crystal; case; method; remark; mid-film out-of-plane polarization as a fraction of the bulk value [%]
short-circuited metal-insulator-metal stack (metal: Mo(110), insulator: wurtzite Zn0.67Mg0.33O(0001)); d = 8 cation planes, chain-ordered alloy (zigzag chains of the minority cation), bcc Mo with in-plane lattice fixed to the film's, single domain; r²SCAN+rVV10; "not checked against measurements; the electrode is strained by up to 5.3%; an interface reacted; carriers spilled into the film in r2SCAN+rVV10, so barriers and fields reflect a pinned band edge, not the interface"; 102
a shorted capacitor of wurtzite GaN (0001) between NbO2-ended SrNbO3(001) electrodes; 8 cation planes thick, cubic perovskite SrNbO3 strained to fit the film, single domain; r²SCAN+rVV10; "not checked against measurements; an interface reacted"; 100